Simulation summary

Task: estimate the HSE06 with spin–orbit coupling result for CB electrons in rhombohedral MgSnTe₂ (space group #166).
Answer: Seebeck coefficient S at T = 900 K and doping concentration 1e+18 cm⁻³ -113 μV K⁻¹, Seebeck coefficient S at T = 900 K and doping concentration 1e+19 cm⁻³ -131 μV K⁻¹, Seebeck coefficient S at T = 900 K and doping concentration 1e+20 cm⁻³ -189 μV K⁻¹ and Seebeck coefficient S at T = 900 K and doping concentration 1e+21 cm⁻³ -88 μV K⁻¹

Task: estimate the HSE06 hybrid DFT result for triclinic Al₂S₃SeZn (space group #1).
Answer: high-frequency dielectric constant ε∞ 4.85, n 2.20, optical anisotropy Δn 0.016, reflectance in the transparent region below the gap 0.141 and clamped-ion polarisability 20.4 Å³ per formula unit

Q: What does r²SCAN with spin–orbit coupling give for monoclinic copper cadmium germanium selenide (space group #7) (remark: The undoped crystal's own electrons and holes change the coefficient by 10 μV/K or more up to 10¹⁸ per cm³ at 300 K, up to 10¹⁹ at 600 K and up to 10²⁰ at 900 K, and the second set's often at heavier doping and lower temperature too. Those values, of which some even have their sign reversed, hang on the gap, and on giving electrons and holes the same relaxation time. r2SCAN usually makes a gap too narrow. HSE06 gives these bands a gap of 0.85 eV)?
A: The intrinsic thermopower at 300 K with a scattering rate proportional to the density of states is -242 μV K⁻¹, the intrinsic thermopower at 600 K with a scattering rate proportional to the density of states is -116 μV K⁻¹ and the intrinsic thermopower at 900 K with a scattering rate proportional to the density of states is -81 μV K⁻¹.

Q: What does r²SCAN and HSE06 give for monoclinic CoGeLi₂S₄ (space group #7) (remark: signs depend on the cell's orientation)?
A: The d11 coefficient is -3.4 pC/N, the d12 coefficient is 1.4 pC/N, the d13 coefficient is 2.5 pC/N, the d15 coefficient is -2.2 pC/N, the d24 coefficient is 2.8 pC/N and the d26 coefficient is 5.1 pC/N.

Q: What does r2SCAN meta-GGA give for tetragonal AgAlGeS₄ (space group #82)?
A: The gravimetric heat capacity at constant volume (298 K) is 0.456 J/(g K).

Q: What does r2SCAN meta-GGA give for orthorhombic AlGaN₂ (space group #26) (T = 300 K)?
A: The frequency below which phonons contribute 50% of κL is 95 cm-1 and the frequency below which phonons contribute 90% of κL is 226 cm-1.

Task: estimate the r2SCAN meta-GGA result for the indium 3d core state in cubic As₈Ga₇In (space group #216) (reference: indium, in space group 139).
Answer: binding energy relative to the valence band maximum 443.84 eV, binding energy shift ΔEB -0.06 eV, initial-state CLS -0.58 eV and relaxation contribution to the binding energy shift 0.52 eV

Q: What does r2SCAN meta-GGA give for cubic Mo₂VW (space group #225)?
A: The temperature coefficient of resistivity at 300 K is 0.39 % per K, the electrical resistivity at 77 K is 0.42 μΩ-cm, the 300 K resistivity of a 8 nm line along the most conductive of the three axes is 15 μΩ-cm, the electronic mean free path λ at T = 300 K weighted by contribution to the current is 19 nm, the transport relaxation time τtr (Drude model, 300 K) is 20 fs and the electronic thermal conductivity κe at 300 K estimated using the Wiedemann-Franz law is 170 W/(m·K).